Simulation summary

[DFT (PBEsol)] orthorhombic CsBaI3 [Pnma], (010) surface plane, 5.2 Å slab: EA = 2.3 eV
[vdW-DF-cx] TiO2(B) [C2/m], (100) surface, 5.8 Å film (remark: doubtful: a label or description may not fit the structure that was computed): EA = 4.0 eV; vs lab value: TiO2 (phase not stated): electron affinity = 3.9 eV
[DFT-LDA] rhombohedral KTiPBr [R3m], (11-20) surface plane, 5.7 Å slab (remark: doubtful: the cells may differ in a second way, such as a distortion that only some of them made, so their differences needn't come from the stated change): EA = 3.4 eV
[DFT-LDA] Si-I, (001) surface plane, H-capped slab of thickness 9.5 Å: EA = 4.0 eV